We ran r2SCAN on Sc₃B₅C (space group P6̄2m) and found that its bulk modulus is 208 GPa. We ran r2SCAN on Sc₃Pt₈Ga₁₉ (space group P6₃/mmc) and found that its bulk modulus is 130 GPa. When Ca₂YS₃ (space group P3̄m1) is calculated with r2SCAN, the bulk modulus is 73 GPa. We ran r2SCAN on Cs4Tl2Ti2O7 (space group P21/c) and found that its bulk modulus is 21 GPa. We ran r2SCAN on FeNiP₆ (space group C2/m) and found that its bulk modulus is 150 GPa. We ran r2SCAN on CaY₃CO₃ (space group Pm3̄m) and found that its bulk modulus is 143 GPa. We ran r2SCAN on CaYC₄ (space group I4₁/amd) and found that its bulk modulus is 90 GPa. When MnHg₂In₄Pb₂ (space group P2/m) is calculated with r2SCAN, the bulk modulus is 42 GPa. We ran PBEsol on PdScO₂ (space group R3̄m) and found that its bulk modulus is 158 GPa. We ran r²SCAN+rVV10 on Li₂Sr₂Ca₂Ge₂Te₄Se₃ (space group R3̄m) and found that its bulk modulus is 45 GPa. When CaNiCo2O6 (space group Cmcm) is calculated with r2SCAN, the bulk modulus is 132 GPa. When manganese distannide (space group I4/mcm) is calculated with r2SCAN, the bulk modulus is 56 GPa.